{"compound": "C8H7FO2", "space_group": "P21/c", "method": "HSE06", "calculated smallest direct band-gap energy E_g,dir [eV]": 3.77, "calculated band gap in the presence of spin-orbit coupling [eV]": 3.44}
{"compound": "monoclinic Ti₄OTe₉I₄", "space_group": "C2/c", "method": "r²SCAN+rVV10 shifted to the HSE06 gap", "n(0)": 3.16, "ε_inf": 9.99, "n at 589 nm": 3.46, "optical birefringence (λ → ∞)": 0.334, "birefringence value (Δn) at λ = 589 nm": 0.404, "direct-transition absorption onset at α = 1 × 10⁴ cm⁻¹ [eV]": 1.36}
{"compound": "Zr6Sn2Si", "space_group": "P-62m", "system": "119Sn Mössbauer spectrum", "method": "r2SCAN", "tin isomer shift referenced to SnO₂ or CaSnO₃ [mm/s]": 1.70, "Sn Mössbauer ΔE_Q [mm/s]": -0.99, "electric field gradient (EFG) V_zz at tin nuclei [×10²¹ V/m²]": 11.9, "(V_xx − V_yy)/V_zz at the Sn site": 0.00}
{"compound": "monoclinic Y₂CuS₄", "space_group": "P2₁/m", "method": "r2SCAN", "ΔH_f [eV atom⁻¹]": -1.71}
{"compound": "orthorhombic NbVNiPt", "space_group": "Pmmm", "method": "r2SCAN", "V quadrupolar coupling magnitude [MHz]": 2.60, "highest-frequency V NQR line [MHz]": 0.534, "electric field gradient (EFG) V_zz at nickel nuclei [×10²¹ V/m²]": -2.13, "(V_xx − V_yy)/V_zz at the Ni site": 0.13, "Ni quadrupolar coupling magnitude [MHz]": 8.35, "highest-frequency Ni NQR line [MHz]": 4.19}
{"compound": "rhombohedral BaCu₄P₁₀", "space_group": "R3m", "method": "r²SCAN with spin–orbit coupling", "spin splitting of the valence band [meV]": 0.00, "k-linear spin-splitting coefficient of the valence band [eV Å]": 0.06, "energy separation of the spin-split conduction bands [meV]": 0.00, "linear spin-splitting coefficient of the conduction band [eV Å]": 0.07}
{"compound": "monoclinic Ga₆Al₅", "space_group": "C2/m", "method": "r2SCAN", "CIE 1976 lightness": 94, "CIE a*": 0.00, "colour coordinate b*": -1, "chroma (C*_ab)": 1}
{"compound": "rhombohedral Rb₃La₃NpSe₈", "space_group": "R3̄m", "method": "r²SCAN+rVV10", "ab-plane hole mass [m₀]": 3.3, "m_h* (∥ c) [m₀]": 26}
{"compound": "α-K₂CO₃", "method": "r2SCAN", "per-atom electron population of the occupied K(3p) states": 6.0, "band center ε_3p − E_VBM of occupied K states [eV]": -12.43, "per-atom electron population of the occupied C(2p) states": 1.4, "band center ε_2p − E_VBM of occupied C states [eV]": -5.79, "per-atom electron population of the occupied O(2p) states": 4.8, "band center ε_2p − E_VBM of occupied O states [eV]": -2.88}
{"compound": "orthorhombic TiRuPtCu", "space_group": "Pmmm", "method": "r2SCAN", "absorptive part of the interband relative permittivity at 0.5 eV": 42, "absorptive part of the interband relative permittivity at 0.75 eV": 31, "absorptive part of the interband relative permittivity at 1 eV": 32, "absorptive part of the interband relative permittivity at 1.25 eV": 33, "absorptive part of the interband relative permittivity at 1.5 eV": 37, "absorptive part of the interband relative permittivity at 2 eV": 46}
{"compound": "rhombohedral Cs₄UNp₃Se₈", "space_group": "R3̄m", "method": "r²SCAN+rVV10", "per-atom electron population of the occupied Cs(5p) states": 6.0, "normalized first moment of the occupied Cs 5p projected density of states about E_F [eV]": -10.17, "per-atom electron population of the occupied U(6d) states": 2.0, "per-atom electron population of the occupied U(5f) states": 3.1, "normalized first moment of the occupied U 5f projected density of states about E_F [eV]": -0.63, "per-atom electron population of the occupied Np(6d) states": 1.9}
{"compound": "cubic TiCoRuGa", "space_group": "F4̄3m", "method": "r2SCAN", "Pugh's ratio B/G": 1.86, "longitudinal wave velocity [km/s]": 6.55, "sound velocity v_T (shear mode) [km/s]": 3.66, "average sound velocity [km/s]": 4.08, "Debye characteristic temperature [K]": 517, "minimum phonon thermal conductivity [W/m-K]": 1.4}